Calculated properties

Within r²SCAN+rVV10, the reaction Si-O + H2O → Si-OH + H-O of one molecule with one Si-O bond in a-Si2N2O (at one 1.61 Å bond picked as typical, with the attacked Si bonded to 3 O and 1 N, and the leaving O to 2 Si at an angle of 122° to the bond, in the product) (remark: a learned potential made the glass; other bonds change too; the attacked bond doesn't fully break) is found to have a Si···O separation of the attacked centre and the leaving atom of 1.74 angstrom, an internuclear distance r between the attacked silicon and the oxygen of the attacking molecule of 1.84 angstrom, a separation of the migrating hydrogen from the molecule-derived oxygen of 3.47 angstrom and a distance of the transferred hydrogen atom from the leaving oxygen atom of 0.99 angstrom.

a dangling bond of N3≡Ga• type near the SiO2 interface with both polar faces of GaN (0.7 Å into the GaN from interface 1, the Ga face, (0001), of GaN against SiO2) was studied in HSE06 (remark: one site in one model; one charge is only metastable; this method failed its lab check on Si and SiC), where its ε_vert(-1→0) − E_VBM(GaN) equals 2.95 eV, its Franck-Condon relaxation energy in charge state 0 after the vertical transition from -1 equals 0.81 eV and its ΔQ (0/-1) equals 3.0 amu^½ Å.

Within transition-state theory on optB88-vdW//r²SCAN+rVV10, tricarbonyl(trimethylenemethane)ruthenium adsorbed on a full inhibitor layer of pivalic acid (bound by tBuCOOH → C5H9O2* + ½ H2; 3.9 per nm²), less one molecule per cell, on pristine (100) surface of TiN (1.78 nm² cell) (remark: not checked against measurements; with estimated vibrations) is found to have a log10 of the rate coefficient for molecular desorption in s⁻¹ at 150 °C of 12.0.

the Co/Si-terminated CoSi2(110) slab with Ru substituted for one of its top-layer Si atoms was studied in rev-vdW-DF2 (remark: this method missed its lab check on pure metals; metastable, as a structure with a displaced host atom lies lower), where its E_sub (Ru replacing Si, solid Ru and Si as references) equals 1.34 eV and its seg. energy (ref. like site at depth 3.8 Å, negative favors this site) equals 0.50 eV.

Within r²SCAN-D4//ωB97X-D3(BJ), the gas-phase dissociative electron attachment e⁻ + TaO(OMe)3 → Ta(OMe)3 + O⁻ (remark: not checked against measurements) is found to have a thermodynamic threshold (T = 0 K) of 6.68 eV.

Within PBEsol, the 4-formula-unit SrTiO3 perovskite supercell with 3 Ba substituted for Sr (lowest arrangement found, (111) film at 0% biaxial strain, space group Pm, pseudocubic axes a ≤ b ≤ c) (remark: the same calculation in r2SCAN+rVV10 missed its lab check; for one orientation of the dopants; the cell is polar, so this may be a frozen ferroelectric's response; r2SCAN+rVV10 missed a lab check of how strain shifts anatase's soft mode; omits the quantum motion that keeps real SrTiO3 non-polar) is found to have an a-axis soft-mode frequency of 125 cm⁻¹, a b-axis soft-mode frequency of 157 cm⁻¹, a soft-mode frequency along the c axis of 157 cm⁻¹, a fraction of the a-axis ionic permittivity due to the soft mode of 0.12, a fractional soft-mode contribution to ε_ion along b of 0.20 and a soft-mode fraction of the ionic dielectric constant along c of 0.20.

SiHBr3 adspecies on the Si termination of tetragonal WSi2(112) was studied in rev-vdW-DF2 (remark: this method missed its lab check), where its ΔE_ads (negative for stable adsorption) equals -0.51 eV and its E_form (ref. HBr(g), SiH4(g), H2(g)) equals -2.80 eV.

Te solute atom at an O lattice site near the I1 SF on (0001) of zinc monoxide (ZnO) (#186) (charge 0) was studied in r2SCAN (remark: not checked against measurements), where its E_seg at the site nearest the fault plane, negative for binding equals -0.072 eV, its segregation energy at the lowest-energy site near the fault (negative = bound) equals -0.107 eV and its change in fault energy per 1% of sites, estimated for a dilute random solid solution equals -0.8 mJ/m².

Within HSE06 ΔSCF on r²SCAN geometries, a Zn atom (neighbours O at 1.85, 1.86 and 1.90 Å; nearest metal Ga at 3.10 Å; 2.3 Å from the defect) at an O vacancy (charge +2; the missing O was bonded to 2 Ga and 1 Zn; nearest metals Zn at 2.3 Å, Ga at 2.5 Å, Ga at 2.7 Å, In at 3.3 Å and Ga at 3.8 Å) in amorphous InGaZnO4 of low density (5.24 g/cm³) (remark: not checked against measurements; a learned potential made the glass; includes a lasting rearrangement of the glass; without the cell's charged background, about 0.2 eV higher per unit of positive charge) is found to have a Zn 2p XPS binding energy shift vs. the mean over Zn atoms in the defect-free film of 0.57 eV.

A vacancy of In next to a vacancy of P in zinc-blende InP (F-43m) (charge +1, spin 1/2, about Cs symmetry) was studied in DD-PBE0 on HSE06 geometries, where its net unpaired spin on all indium atoms combined equals 0.05 electrons and its net unpaired spin on all phosphorus atoms combined equals 0.95 electrons.

H at the interface of a Σ7 (0001) twist bicrystal of hcp Ru (interstitial, 0.75 solute atoms per nm²) was studied in r²SCAN + Landauer transport (remark: this method missed its lab check on pure metals' clean boundaries; may not be converged), where its segregation-induced change in GB specific resistance equals 0.002 fΩ m², its area-normalized resistance equals 0.629 fΩ m², its mean probability of electron backscattering at the interface equals 51.5 % and its areal Landauer conductance equals 0.8180 ×10¹⁵ S/m².

The Bi_Ge–Vac_Ge center in diamond-cubic germanium (net spin 1 μB at charge -2 and 0 μB at charge -3) was studied in HSE06 (remark: depends on the cell's size; such values missed their lab check), where its spectral width of the emission at T = 0 K (e⁻ capture, initial q = -2) equals 0.07 eV and its emission linewidth at 0 K for hole capture by the -3 charge state equals 0.04 eV.

Within r2SCAN, a Ga atom (bonded to 5 O at 1.88 to 2.03 Å) in amorphous 1:4:1 indium-gallium-zinc oxide (defect-free, quenched sample 1) (remark: such values missed their lab check; a learned potential made the glass) is found to have a C_Q (e²qQ/h) of ⁷¹Ga of -13.4 MHz and an asymmetry parameter η of the electric field gradient tensor of 0.64.

the aqueous cleavage of the Sn-O bond of Sn(OH)3-OGa(OH)2(H2O) (a cluster model of an oxide of In, Ga, Zn or Sn, such as IGZO or ITO) by HCl (3 further explicit waters, etchant at 1 mol/L, its parts already together, an alternative to the lowest path found, a path on which the metal first binds the new group) was studied in LC-ωPBE-D3(BJ)/SMD//B3LYP-D4 (remark: this method missed its lab check; the metal has fewer neighbors than in many solids, so may react far more easily than its film; the metal may hold too few waters; ωB97M-V's barriers on metals are below measured ones; forms with a further bridge, which can be much lower, were left out), where its Gibbs free energy barrier at 25 °C (largest rise from the reactants or any preceding minimum) equals 48.8 kJ/mol.

Within PBEsol, CuAu-type MgIn (r2SCAN structure) is found to have a ⟨v_F⟩ of 14.6 ×10⁵ m/s.

The reaction C4H10O3P* + H2O → BuPO3H2 + OH* at a full inhibitor layer of butylphosphonic acid (bound by BuPO3H2 + OH* → PC4H10O3* + H2O; 3.3 per nm²) on amorphous HfO2 surface bearing 6.7 OH groups per nm² (1.19 nm² cell) was studied in rev-vdW-DF2//r²SCAN+rVV10 (remark: r2SCAN+rVV10 missed its lab check on layers' densities and losses; one patch of a glass that a learned potential made; the saddle may be that of another motion), where its apparent barrier (transition state vs. separated reactants) equals 0.15 eV.

The Vac_Al–Vac_O center in theta-aluminum(III) oxide (charge +1, spin 1, on the Al site with 4 O at a mean 1.77 Å and the O site with 3 Al at a mean 1.83 Å, about C1 symmetry, nucleus: Al with 4 O at 1.75 to 1.79 Å, 3.41 Å from the atom with the most spin) was studied in PBEsol on HSE06 geometries (remark: the isotropic part lacks core polarization), where its isotropic component of the aluminum-27 hyperfine interaction equals -6.84 MHz and its axial part b of the aluminum-27 hyperfine interaction (A∥ = A_iso + 2b) equals -0.35 MHz.

Within optB88-vdW//rev-vdW-DF2, the dissociation of adsorbed MoNI3 into adsorbed MoI3 and N on Mo/N-terminated β-Mo2N(001) (remark: the same calculation in rev-vdW-DF2 missed its lab check; the program warned about an electronic state; the barrier may be far too high, as the path may not begin at the reactant's lowest pose; only an estimate, as no saddle converged) is found to have a forward barrier E_a,fwd, referenced to the adsorbed reactant of 1.10 eV.

Within a mean-field microkinetic model on r²SCAN+rVV10//rev-vdW-DF2 (worse than guessing on published processes), thermal ALD of Ir on Ir(111) from Ir(acac)(CO)2, then NH3, then H2 (doses: 10 Pa for 2 s then 100 Pa for 10 s then 100 Pa for 10 s, with 5 s purges, acac: acetylacetonate) (remark: this model missed its lab check; the model has no sink for the precursor's carbon, so any that stays limits growth; no growth of Ir, with solid C favoured; that may be false, as this functional puts deposition too far uphill) is found to have a net number of Ir atoms deposited per unit area per cycle at 100 °C of 0.00 atoms/nm².

the bcc W(110) / L12 Al3Sc(111) junction (listed from the bottom up, matched at 12:3 surface cells, strained by up to 2.6%, close-packed rows parallel) was studied in RPBE (remark: the same calculation in r2SCAN missed its lab check; an idealized interface), where its interfacial work of adhesion, Al3Sc overlayer on W equals 3.47 J m-2.

Within PBEsol, a single adatom of Pb on a one-layer-thick MoS2 sheet (remark: the same calculation in r2SCAN+rVV10 missed its lab check on metal adatoms) is found to have an adatom adsorption energy, E_ads = E(slab+atom) − E(slab) − E(atom) of -1.124 eV.

Within LAK on r²SCAN geometries, an In atom (bonded to 6 O at 2.13 to 2.40 Å) in amorphous 10:1:1 indium-gallium-zinc oxide (defect-free, quenched sample 4) (remark: such values missed their lab check, which had only other elements; a learned potential made the glass) is found to have a ¹¹⁵In quadrupolar coupling constant C_Q of 201 MHz.

Within HSE06+rVV10 on r²SCAN+rVV10 geometries, one Cd adatom on freestanding monolayer h-BN with a ring vacancy of six atoms (remark: the same calculation in r2SCAN+rVV10 missed its lab check) is found to have a binding energy at the most stable site, relative to the free atom (positive = bound) of 2.20 eV and a relative energy of the deepest site (zero: adatom on pristine sheet) of -2.03 eV.

A surface C atom (bonded to 3 H, and to C of the adsorbate; 0.3 Å below the adsorbate-free surface's top heavy atom) beside reacted acetic acid (turned into C3H7O2 (with CH3 from the slab, on Si)) on amorphous SiO2 with 2.1 OSiMe3 and 2.1 OH per nm² (coverage 0.69 per nm²) was studied in PBEsol ΔSCF on r²SCAN+rVV10 geometries (remark: its lab check passed, but had no case like this; one small patch, and a learned potential made the glass; the surface is metastable, as it has a lower form; other products may be lower), where its C 1s core ionization energy (relative to the vacuum level of the surface with no adsorbate, calibrated using one experimental peak) equals 289.51 eV.

the aqueous Si–O cleavage intermediate of Si(OH)3-OSi(OH)3 (cluster model for SiO2) with NH3 as the attacking reagent (3 further explicit waters, etchant at 1 mol/L, associative path; at this point: adduct) was studied in B3LYP-D4/C-PCM, where its Si–O distance to the leaving group equals 1.736 angstrom, its Si–N bond distance (new bond) equals 1.982 angstrom and its angle between the newly bound group and the leaving group at the reaction center equals 179 deg.

the gas-phase reaction BCl(NMe2)2 → BCl(NMe2) + NMe2 was studied in PBE0-D3(BJ), where its initial-state B-N bond length for the ligand that is lost equals 1.413 angstrom, its total Wiberg-Mayer bond order to the leaving ligand equals 1.20, its relaxed force constant of the bond that breaks equals 583 N/m, its atoms-in-molecules (AIM) charge on the leaving ligand in the reactant equals -0.72 e and its D_e (frozen fragment geometries) equals 486 kJ/mol.

Within r²SCAN ΔSCF on r²SCAN+rVV10 geometries, an Al atom (bonded to 2 C and Cl, and to Si and Ti of the surface) of intact adsorbed AlMe2Cl on bare C54-TiSi2(001) (coverage 0.64 per nm²) (remark: not checked against measurements; the thin slab distorts; the surface is metastable, as it has a lower form; at best metastable, as a reacted form is lower) is found to have a chemical shift of the aluminum 2p3/2 binding energy relative to aluminum bound to 2 C and Cl in vapour-phase dimethylaluminium chloride, after adding the work function that the surface has before adsorption of -3.30 eV, an initial-state part of the Al 2p3/2 shift (relative to Al bonded to 2 C and Cl in gaseous AlMe2Cl, after adding the adsorbate-free surface's work function) of -0.38 eV and a final-state (screening) part of the Al 2p3/2 shift (relative to Al bonded to 2 C and Cl in gaseous AlMe2Cl, after adding the adsorbate-free surface's work function) of -2.92 eV.

Within PBEsol on HSE06 geometries, a C_i center in beta-trisilicon tetranitride (charge -1, spin 1/2, about Cs symmetry, nucleus: N with 3 Si at 1.73 to 1.74 Å, 3.47 Å from the atom with the most spin, mean of 2 alike) is found to have an isotropic part of the nitrogen-14 hyperfine tensor of 3.11 MHz, an axial part b of the ¹⁴N hyperfine interaction (A∥ = a_iso + 2b) of 0.39 MHz, an e²Qq/h (¹⁴N) of -2.13 MHz and a spin density integrated over the atom's Voronoi cell of 0.008 electrons.

Within r²SCAN+rVV10//rev-vdW-DF2, the surface reaction MoCl(ads) → Mo(ads) + Cl(ads) on hexagonal MoSi2(10-11) with Si termination (remark: the same calculation in rev-vdW-DF2 missed its lab check) is found to have a forward barrier E_a,fwd, referenced to the adsorbed reactant of 1.35 eV.

the gas-phase silylation MoO2(acac)2 + Si2H6 → MoO2(SiH3)(acac) + SiH3OC(CH3)(CHC(CH3)(O)) (acac: acetylacetonate) was studied in transition-state theory with Eckart tunneling on ωB97M-V//ωB97X-D3(BJ) (remark: not checked against measurements; part of the path wasn't followed, so the barrier may be higher), where its log₁₀ reaction probability per collision (100 °C, high-pressure limit) equals -29.7, its log₁₀ reaction probability per collision (200 °C, high-pressure limit) equals -24.8, its log₁₀ reaction probability per collision (300 °C, high-pressure limit) equals -21.6 and its log₁₀ reaction probability per collision (400 °C, high-pressure limit) equals -19.3.

CH2N on CsCl-type RuSi(110) terminated by both Ru and Si was studied in rev-vdW-DF2 (remark: this method missed its lab check), where its E_form (ref. CH4(g), NH3(g), H2(g)) equals 1.03 eV.

intermetallic CaZn5 (#191) (r2SCAN structure) was studied in HSE06, where its resistivity–mean free path product for transport along a, constant-λ approximation equals 12.4 ×10⁻¹⁶ Ω m², its ρλ along the c axis at constant λ equals 11.2 ×10⁻¹⁶ Ω m² and its resistivity scaling figure of merit ρλ (constant-λ approximation, from orientation-averaged σ) equals 11.9 ×10⁻¹⁶ Ω m².